Simulation summary

formula	system	functional	remark	net growth per cycle (GPC) of Ir at 300 °C [atoms/nm²]
thermal ALD of Ir on Ir(111) using Ir(acac)3 and NH₃	doses: 10 Pa for 2 s then 100 Pa for 10 s, with 5 s purges, acac: acetylacetonate	a mean-field microkinetic model on r2SCAN+rVV10//rev-vdW-DF2 (worse than guessing on published processes)	this model missed its lab check; the model has no sink for the precursor's carbon, so any that stays limits growth; self-limited growth, with solid C favoured	0.35